Q: What does r²SCAN+U give for SrV4O8 (C2/m) (remark: the magnetic order is undecided)?
A: The largest site-resolved magnetic moment is 1.43 Bohr magnetons, the magnetic polarization J is 0.39 T and the lowest energy among non-FM spin configurations, referenced to FM is 0.0 meV per magnetic atom.

Task: estimate the hybrid DFT (HSE06) result for Na$_{2}$CoGaO$_{4}$ (P2$_{1}$, #4).
Answer: largest site-resolved magnetic moment 2.88 Bohr magnetons, magnetic polarization J 0.00 T and lowest energy among non-FM spin configurations, referenced to FM -83 meV per magnetic atom

Q: What does DFT (r2SCAN) give for TiV$_{7}$ (R$\bar{3}$m, #166)?
A: The largest site-resolved magnetic moment is 1.06 Bohr magnetons, the magnetic polarization J is 0.00 T and the absolute value of the spin polarization at E$_{F}$ is 0.00 %.

Q: What does DFT (r2SCAN) give for Mg3Fe20B6 (Fm-3m)?
A: The largest site-resolved magnetic moment is 2.59 Bohr magnetons, the magnetic polarization J is 1.78 T, the absolute value of the spin polarization at E$_{F}$ is 10 % and the lowest energy among non-FM spin configurations, referenced to FM is 142 meV per magnetic atom.

Q: What does DFT (r2SCAN) give for Ti$_{6}$Fe$_{7}$Al$_{16}$ (Fm$\bar{3}$m, #225)?
A: The largest site-resolved magnetic moment is 2.12 Bohr magnetons, the magnetic polarization J is 0.09 T, the absolute value of the spin polarization at E$_{F}$ is 4 % and the lowest energy among non-FM spin configurations, referenced to FM is -84 meV per magnetic atom.

Task: estimate the r²SCAN+U result for Fe$_{2}$GaO$_{2}$(BO$_{3}$) (Pbam, #55) (remark: the magnetic order is undecided).
Answer: largest site-resolved magnetic moment 3.41 Bohr magnetons, magnetic polarization J 0.53 T and lowest energy among non-FM spin configurations, referenced to FM -13 meV per magnetic atom

Task: estimate the DFT (r2SCAN) result for Ti5Ga3 (P63/mcm).
Answer: largest site-resolved magnetic moment 0.47 Bohr magnetons, magnetic polarization J 0.16 T, absolute value of the spin polarization at E$_{F}$ 44 % and lowest energy among non-FM spin configurations, referenced to FM 7 meV per magnetic atom

Q: What does DFT (r2SCAN) give for SrV$_{3}$O$_{8}$ (Cm, #8) (remark: the magnetic order is undecided)?
A: The largest site-resolved magnetic moment is 0.56 Bohr magnetons, the magnetic polarization J is 0.08 T and the lowest energy among non-FM spin configurations, referenced to FM is 0.0 meV per magnetic atom.

Task: estimate the DFT (r2SCAN) result for ScMn$_{6}$AlGe$_{5}$ (P$\bar{6}$m2, #187).
Answer: largest site-resolved magnetic moment 2.46 Bohr magnetons, magnetic polarization J 0.82 T, absolute value of the spin polarization at E$_{F}$ 51 % and lowest energy among non-FM spin configurations, referenced to FM 6 meV per magnetic atom

Q: What does DFT (r2SCAN) give for MgMn2O4 (I41/amd)?
A: The largest site-resolved magnetic moment is 3.24 Bohr magnetons, the magnetic polarization J is 0.00 T and the lowest energy among non-FM spin configurations, referenced to FM is -70 meV per magnetic atom.
In experiments on MgMn2O4 (phase not stated), the saturation moment per atom is 0.029 μB (4.2 K, approximate).

Task: estimate the r²SCAN+U result for Zn2V4O9 (C2/c) (remark: the magnetic order is undecided).
Answer: largest site-resolved magnetic moment 1.47 Bohr magnetons, magnetic polarization J 0.00 T and lowest energy among non-FM spin configurations, referenced to FM -4.7 meV per magnetic atom

Task: estimate the DFT (r2SCAN) result for Co$_{5}$Pt$_{7}$ (Cm, #8).
Answer: largest site-resolved magnetic moment 2.23 Bohr magnetons, magnetic polarization J 0.89 T, absolute value of the spin polarization at E$_{F}$ 42 % and lowest energy among non-FM spin configurations, referenced to FM 20 meV per magnetic atom